Calculated properties

cubic Co3Si (Pm-3m, #221) (under biaxial strain of +1.5% in the (111) plane) was studied in AM05, where its calculated band-gap energy equals 0.00 eV. As measured, unstrained Co3Si (phase not stated) has a band gap of 0 eV (metallic, no gap).
tetragonal Sn4CdS3Se2 (I4mm, #107) was studied in optB88-vdW, where its calculated band-gap energy equals 0.00 eV.
Within rVV10, orthorhombic BaPb2S3 (Immm, #71) is found to have a calculated band-gap energy of 1.58 eV.
monoclinic KHTe (P21/m, #11) was studied in r2SCAN50+SOC, where its calculated band-gap energy equals 5.48 eV.
Within LAK, rhombohedral ordered Sc0.5Al0.5N (R-3m, #166) is found to have a calculated band-gap energy of 1.40 eV.
Within hybrid DFT (HSE06), tetragonal FeCo2AlC (P4/mmm, #123) is found to have a calculated band-gap energy of 0.00 eV.
orthorhombic Ba2Pd3P (Pmm2, #25) was studied in MS0, where its calculated band-gap energy equals 0.00 eV.
orthorhombic BaAl2Se2Te2 (Cccm, #66) (-2% [100] uniaxial strain) was studied in DD-r2SCANH+SOC, where its calculated band-gap energy equals 3.40 eV.
MgCd3SSe3 (R3m) (+1% biaxial strain in the (0001) plane) was studied in DFT-PBEsol, where its calculated band-gap energy equals 0.84 eV.
orthorhombic BaAg2SnS4 (I222, #23) was studied in hybrid DFT (HSE06), where its calculated band-gap energy equals 1.43 eV. In the lab, it shows a band gap of 1.88 eV (orthorhombic, single crystal).
monoclinic ordered Ga0.5Al0.5BSb2 (Cm, #8) was studied in DFT-PBEsol (remark: doubtful: the gap is so narrow that the bands may be crossed or inverted), where its calculated band-gap energy equals 0.03 eV.
Within DFT (LDA), KGeF3 (P21/m) is found to have a calculated band-gap energy of 3.91 eV.
Within DFT-PBEsol, orthorhombic K2Li2TiSe4 (C222, #21) ([100], [001] shear strain component = +2.25%) is found to have a calculated band-gap energy of 1.66 eV.
orthorhombic ordered Al2Ge0.5Si0.5O5 (Amm2, #38) was studied in DFT (r2SCAN), where its calculated band-gap energy equals 5.25 eV.
Within N12, monoclinic ordered In0.5Ga0.5P0.5Sb0.25As0.25 (P2, #3) (remark: doubtful: the gap is so narrow that the bands may be crossed or inverted) is found to have a calculated band-gap energy of 0.10 eV.
Within DFT (LDA), rhombohedral YLaAl2O6 (R-3, #148) is found to have a calculated band-gap energy of 3.94 eV.
Within DFT-PBEsol, monoclinic Ba2Cu2STeSe (Cm, #8) (under biaxial strain of +2% in the (001) plane) is found to have a calculated band-gap energy of 0.76 eV.
Within hybrid DFT (HSE06), orthorhombic LaRh2Pt3 (Cmmm, #65) is found to have a calculated band-gap energy of 0.00 eV.
Within M05, SrCa5O6 (C2/m) is found to have a calculated band-gap energy of 6.42 eV.
Within r2SCAN+SOC, BaAuZnGe2 (I4mm) is found to have a calculated band-gap energy of 0.00 eV.
Within hybrid DFT (HSE06), trigonal CdGeTeO6 (P312, #149) is found to have a calculated band-gap energy of 3.87 eV.
Within RS-DDH, tetragonal ordered Sr0.5Ca0.5O (P4/mmm, #123) (3/3 superlattice) is found to have a calculated band-gap energy of 5.72 eV.
triclinic Ta2AgF12 (P-1, #2) was studied in DFT (r2SCAN), where its calculated band-gap energy equals 0.00 eV.
tetragonal SrNiSiN (P4/nmm, #129) (constrained to the SrNiGeN lattice) was studied in PBEsol+DMFT, where its calculated band-gap energy equals 0.00 eV.